With r²SCAN, we obtain for Zr8Rh4Cu4InSn7 (P2) an energy of formation of -0.7 eV per atom. With r²SCAN, we obtain for Cu4Ta (No. 87) an energy of formation of 0.1 eV per atom. With r²SCAN, we obtain for W4Si8N16F (No. 194) an energy of formation of -1.1 eV per atom. With r2SCAN+U, we obtain for SrCa15LaCu31O64 (P1) an energy of formation of -1.5 eV per atom. Calculations on CoMnSb (No. 129) with r²SCAN yield an energy of formation of -0.2 eV per atom. With r2SCAN+rVV10, we obtain for TaSnS3 (No. 1) an energy of formation of -0.9 eV per atom. With r²SCAN, we obtain for TmNi2Si2 (I4/mmm) an energy of formation of -0.9 eV per atom. Calculations on Au3Lu3Sb4 (No. 160) with r²SCAN yield an energy of formation of -0.8 eV per atom. Calculations on FeNi2SbO6 (No. 146) with HSE yield an energy of formation of -1.5 eV per atom. With r²SCAN, we obtain for Ac3Ru4Ge13 (Pm-3n) an energy of formation of -0.4 eV per atom. With r²SCAN, we obtain for MoSrBa2O6 (No. 14) an energy of formation of -2.9 eV per atom. With r²SCAN, we obtain for Ti6Sn3C4 (P-6m2) an energy of formation of -0.8 eV per atom. With r²SCAN, we obtain for ZnHg2Cu2 (No. 139) an energy of formation of 0.1 eV per atom. With r2SCAN+rVV10, we obtain for Nb2AcTe (No. 123) (without spin polarization) an energy of formation of -0.6 eV per atom. When Cd (α) is measured, the formation enthalpy is -0.14 kcal/mol (298 K, relative to γ-Cd). With r2SCAN+rVV10, we obtain for Cd (No. 166) an energy of formation of 0.0 eV per atom. Calculations on In4Zr9C6 (No. 166) with r²SCAN yield an energy of formation of -0.9 eV per atom. Calculations on Er3Zn6Si2 (R-3m) with r²SCAN yield an energy of formation of -0.5 eV per atom. With GGA-PBEsol, we obtain for A15 SnTa3 an energy of formation of -0.1 eV per atom. Calculations on AsP3 (No. 11) with r2SCAN+rVV10 yield an energy of formation of 0.0 eV per atom. With r²SCAN, we obtain for NiAg4Sn4 (P-6m2) an energy of formation of 0.0 eV per atom. Calculations on NbSc4C4 (No. 12) with r²SCAN yield an energy of formation of -0.6 eV per atom. Calculations on Y2LiI3 (No. 139) with r2SCAN+rVV10 yield an energy of formation of -1.1 eV per atom. With r²SCAN, we obtain for ReCoN2 (No. 25) an energy of formation of 0.0 eV per atom. With r²SCAN, we obtain for Mo2SiTeSe3S2 (No. 14) an energy of formation of -0.6 eV per atom.